{"compound": "La2OTe2", "space_group": "Ibam", "method": "r²SCAN+D3(BJ)", "remark": "doubtful", "direction-averaged optical dielectric constant": 7.792, "n∞ (orientational average)": 2.791}
{"compound": "CdInGaSe2Te2", "space_group": "C2", "system": "external pressure of 1 GPa", "method": "DFT-PBEsol", "remark": "doubtful", "direction-averaged optical dielectric constant": 9.305, "n∞ (orientational average)": 3.050}
{"compound": "BaSrI2Br2", "space_group": "Pmn21", "method": "DFT-r2SCAN", "direction-averaged optical dielectric constant": 3.826, "n∞ (orientational average)": 1.956}
{"compound": "SrZn2Cl6", "space_group": "C2/m", "method": "DFT-r2SCAN", "direction-averaged optical dielectric constant": 2.699, "n∞ (orientational average)": 1.643}
{"compound": "Cs2Sb2SSe3", "space_group": "P1", "method": "DFT-PBEsol", "direction-averaged optical dielectric constant": 5.467, "n∞ (orientational average)": 2.338}
{"compound": "Mg2HgZnTe4", "space_group": "Pmm2", "system": "+1.6% biaxial strain parallel to (100), zero out-of-plane strain", "method": "DFT-r2SCAN", "remark": "doubtful", "direction-averaged optical dielectric constant": 7.115, "n∞ (orientational average)": 2.667}
{"compound": "ScNiAs", "space_group": "F-43m", "method": "EV93", "direction-averaged optical dielectric constant": 17.02, "n∞ (orientational average)": 4.126, "birefringence (ne − no)": 0.000}
{"compound": "scheelite strontium tungstate", "system": "+1.5% [110] uniaxial strain", "method": "SOGGA", "direction-averaged optical dielectric constant": 3.562, "n∞ (orientational average)": 1.887, "experiment": "unstrained SrWO4 (scheelite, I41/a): refractive index 1.8897 (single crystal, at 632.8 nm, in the basal plane, minimum deviation prism)"}
{"compound": "Cs4TeSeS4", "space_group": "Cm", "method": "DFT-r2SCAN", "direction-averaged optical dielectric constant": 4.085, "n∞ (orientational average)": 2.021}
{"compound": "Ba6ZrO8", "space_group": "Fm-3m", "method": "r²SCAN+D3(BJ)", "direction-averaged optical dielectric constant": 3.680, "n∞ (orientational average)": 1.918, "birefringence (ne − no)": 0.000}
{"compound": "InTiF5", "space_group": "Imm2", "method": "DFT-r2SCAN", "direction-averaged optical dielectric constant": 2.938, "n∞ (orientational average)": 1.714}
{"compound": "SrCaPb2TeSe3", "space_group": "Pm", "method": "DFT-PBEsol", "remark": "doubtful", "direction-averaged optical dielectric constant": 9.317, "n∞ (orientational average)": 3.052}
{"compound": "Rb2LiAgThO4", "space_group": "Cm", "method": "r²SCAN+D3(BJ)", "direction-averaged optical dielectric constant": 3.747, "n∞ (orientational average)": 1.936}
{"compound": "B5P2AsBi2", "space_group": "C2", "system": "external pressure of 20 GPa", "method": "r²SCAN+D3(BJ)", "direction-averaged optical dielectric constant": 11.38, "n∞ (orientational average)": 3.374}
{"compound": "CsI2", "space_group": "C2/m", "system": "-1% (100) biaxial strain", "method": "r²SCAN+D3(BJ)", "direction-averaged optical dielectric constant": 4.131, "n∞ (orientational average)": 2.032}
{"compound": "Cs2RbRhCl6", "space_group": "Fm-3m", "system": "+1.5% shear strain between [110] and [001]", "method": "DFT-PBEsol", "direction-averaged optical dielectric constant": 3.172, "n∞ (orientational average)": 1.781}